First-principles data

Gd-Zn-In compound GdZnIn (space group #186) by r2SCAN → theoretical density 8.10 g cm⁻³, energy above the convex hull of competing phases -62 meV/atom, atomisation energy per atom 3.19 eV/atom, N(E_F) 0.11 per eV per atom
GeCH₆ (space group #146) by r2SCAN+D4 → theoretical density 1.64 g cm⁻³, energy above the convex hull of competing phases 122 meV/atom